DFT results

Zn2Pb3Te5 (I-4m2, no. 119) (lattice fixed to that of Zn2Hg3Te5) was studied in r2SCAN, where its min. optical phonon freq. at Γ (imag. as negative) equals -54.26 cm^-1.
Sc4N2SbTe (P-6m2, no. 187) was studied in PBEsol, where its min. optical phonon freq. at Γ (imag. as negative) equals 68.23 cm^-1, its phonon contribution to the basal-plane electrical resistivity at 300 K equals 33.41 μΩ·cm, its EPC constant λ equals 0.725 and its electronic mean free path at T = 300 K equals 3.514 nm.
Within GFN1-xTB (tight binding), Zr2S (P-3m1, no. 164) is found to have a min. optical phonon freq. at Γ (imag. as negative) of 57.44 cm^-1.
Ni2Cu2Al (I4/mmm, no. 139) (-1% equibiaxial strain in (001)) was studied in EAM (force field), where its min. optical phonon freq. at Γ (imag. as negative) equals 132.9 cm^-1.
Within HSE12s, Pt2NiZn (Cmmm, no. 65) (remark: doubtful: the cell isn't fully relaxed) is found to have a min. optical phonon freq. at Γ (imag. as negative) of 65.35 cm^-1.
Within r2SCAN, CoCu2In2 (P3m1, no. 156) (lattice fixed to that of CoAu2In2) (remark: doubtful) is found to have a min. optical phonon freq. at Γ (imag. as negative) of 66.24 cm^-1.
Within AM05, CuHg2GaSe4 (I-4, no. 82) is found to have a min. optical phonon freq. at Γ (imag. as negative) of 25.20 cm^-1.
Within r2SCAN, Al6P5As (P3m1, no. 156) (P = 0.5 GPa) is found to have a min. optical phonon freq. at Γ (imag. as negative) of 60.02 cm^-1, an isotropic average of the lattice thermal conductivity tensor at 300 K of 59.52 W m-1 K-1, a phonon thermal conductivity κph in the plane normal to c at 300 K of 72.81 W m-1 K-1 and a mean phonon thermal conductivity κph at 300 K, excluding phonon-isotope scattering of 59.52 W m-1 K-1.